DFT results

DFT-r2SCAN predicts that the Ti-Co compound TiCo7 (Fm-3m, #225) has a D_calc of 8.45 g/cm3, a cohesive energy per atom of 4.75 eV per atom and a density of states at the Fermi level of 0.48 per eV per atom.

DFT-r2SCAN predicts that cesium telluride (Cs3Te22) (I4/m, #87) has a D_calc of 5.44 g/cm3, an energy above the convex hull of competing phases of 17 meV per atom, a cohesive energy per atom of 2.36 eV per atom and a density of states at the Fermi level of 0.23 per eV per atom.

DFT-r2SCAN predicts that cadmium zinc sulfide (Cd2ZnS3) (Cmc2_1, #36) has a D_calc of 4.59 g/cm3 and an energy above the convex hull of competing phases of 4 meV per atom.

DFT-r2SCAN predicts that Ca3LaNi2 (C2/m) has a D_calc of 3.58 g/cm3, an energy above the convex hull of competing phases of 25 meV per atom, a cohesive energy per atom of 3.36 eV per atom and a density of states at the Fermi level of 0.82 per eV per atom.

r2SCAN+rVV10 gives tin telluride (Sn5Te6) (R-3m, #166) a D_calc of 6.45 g/cm3, an energy above the convex hull of competing phases of -2 meV per atom, a cohesive energy per atom of 3.21 eV per atom and a density of states at the Fermi level of 0.42 per eV per atom.

rev-vdW-DF2 predicts that platinum thorium sulfide (PtThS2) (P3m1, #156) has a D_calc of 8.99 g/cm3 and an energy above the convex hull of competing phases of 283 meV per atom.

DFT-r2SCAN gives Zr3TaGa2N2 (P3m1) a D_calc of 8.34 g/cm3, an energy above the convex hull of competing phases of 155 meV per atom, a cohesive energy per atom of 6.14 eV per atom and a density of states at the Fermi level of 0.43 per eV per atom.

vdW-DF-cx gives As2 Ge3 Se6 (R-3m, #166) a D_calc of 5.74 g/cm3 and an energy above the convex hull of competing phases of 5 meV per atom.

DFT-r2SCAN gives the Cs-Au-Pb compound Cs3AuPb4 (Pmmn, #59) a D_calc of 6.47 g/cm3, an energy above the convex hull of competing phases of -33 meV per atom and a cohesive energy per atom of 2.49 eV per atom.

DFT-r2SCAN gives N3 Na1 Si2 (Cmc2_1, #36) a D_calc of 3.18 g/cm3, an energy above the convex hull of competing phases of -132 meV per atom and a cohesive energy per atom of 5.35 eV per atom.

r2SCAN+rVV10 predicts that calcium platinum antimonide (CaPtSb) (Pnma, #62) has a D_calc of 8.97 g/cm3, an energy above the convex hull of competing phases of -80 meV per atom, a cohesive energy per atom of 4.79 eV per atom and a density of states at the Fermi level of 0.42 per eV per atom.

DFT-r2SCAN predicts that Rh6CuGa5 (Cmmm) has a D_calc of 10.68 g/cm3, an energy above the convex hull of competing phases of -14 meV per atom, a cohesive energy per atom of 4.90 eV per atom and a density of states at the Fermi level of 0.24 per eV per atom.

DFT-r2SCAN predicts that pentanickel tetraphosphide (P6_3mc, #186) has a D_calc of 6.46 g/cm3, an energy above the convex hull of competing phases of -5 meV per atom, a cohesive energy per atom of 4.59 eV per atom and a density of states at the Fermi level of 0.32 per eV per atom.

Experimentally, NaSbO3 (brizziite, R-3) has a density of 4.82 g/cm³ (specific gravity). DFT-r2SCAN gives perovskite sodium metaantimonate a D_calc of 5.67 g/cm3, an energy above the convex hull of competing phases of 49 meV per atom and a cohesive energy per atom of 4.17 eV per atom.

DFT-r2SCAN gives LaNbSi (P4/nmm) a D_calc of 6.15 g/cm3, an energy above the convex hull of competing phases of 25 meV per atom and a density of states at the Fermi level of 0.49 per eV per atom.

r2SCAN+rVV10 predicts that CuIn2AsTe2 (I-4m2) has a D_calc of 5.88 g/cm3, an energy above the convex hull of competing phases of 2 meV per atom and a cohesive energy per atom of 3.24 eV per atom.

Measurements on SrCrF4 (I-4c2) find a density of 4.07 g/cm³ (X-ray density, X-ray diffraction). r2SCAN+U predicts that strontium chromium fluoride (SrCrF4) (I4/mcm, #140) has a D_calc of 4.07 g/cm3 and an energy above the convex hull of competing phases of -6 meV per atom.

DFT-r2SCAN predicts that zirconium molybdenum carbide (Zr4MoC5) (R-3m, #166) has a D_calc of 6.96 g/cm3, an energy above the convex hull of competing phases of 53 meV per atom, a cohesive energy per atom of 7.43 eV per atom and a density of states at the Fermi level of 0.24 per eV per atom.

r2SCAN+rVV10 gives Ga2 P1 Sb1 (I-42d, #122) a D_calc of 5.08 g/cm3, an energy above the convex hull of competing phases of 34 meV per atom and a cohesive energy per atom of 3.43 eV per atom.

DFT-r2SCAN gives titanium telluride (Ti5Te4) (I4/m, #87) a D_calc of 5.97 g/cm3, an energy above the convex hull of competing phases of -83 meV per atom, a cohesive energy per atom of 4.40 eV per atom and a density of states at the Fermi level of 0.52 per eV per atom.

DFT-r2SCAN predicts that calcium zinc antimonide (CaZn2Sb2) (P-3m1, #164) has a D_calc of 5.40 g/cm3 and an energy above the convex hull of competing phases of -43 meV per atom.

DFT-r2SCAN gives Cu3 Sb1 Te4 (I-42m, #121) a D_calc of 6.13 g/cm3, an energy above the convex hull of competing phases of 11 meV per atom, a cohesive energy per atom of 3.00 eV per atom and a density of states at the Fermi level of 0.26 per eV per atom.

DFT-r2SCAN predicts that hafnium zirconium nitride (HfZr5N4) (R-3m, #166) has a D_calc of 7.94 g/cm3, an energy above the convex hull of competing phases of 24 meV per atom, a cohesive energy per atom of 6.99 eV per atom and a density of states at the Fermi level of 0.39 per eV per atom.

DFT-r2SCAN predicts that C1 N7 Ta8 (Fm-3m, #225) has a D_calc of 15.09 g/cm3, an energy above the convex hull of competing phases of 325 meV per atom, a cohesive energy per atom of 7.50 eV per atom and a density of states at the Fermi level of 0.40 per eV per atom.